an antiparallel bilayer of ZrSe2 with its upper layer shifted 1/6 of the cell's long diagonal from AbC CbA stacking, at +4% biaxial strain, sites lettered from the bottom, anions in capitals, AbC AcB is at 1/3
functional: r2SCAN+rVV10
remark: not checked against measurements
stacking energy ΔE_stack relative to the AbC AcB registry: 43.46 meV per unit cell
vertical distance between the nearest atomic planes of adjacent layers: 3.475 Å
potential step (top vacuum minus bottom vacuum): 8.5 mV